DFT results

La3BiS6 (R-3) | r²SCAN+rVV10 | theoretical density 4.62 g/cc | ΔE vs. competing phases 77 meV atom⁻¹ | atomisation energy per atom 5.30 eV/atom
trigonal Lu₂O₂(O₂) (P3̄m1) | r2SCAN meta-GGA | theoretical density 8.93 g/cc | ΔE vs. competing phases 157 meV atom⁻¹ | atomisation energy per atom 6.40 eV/atom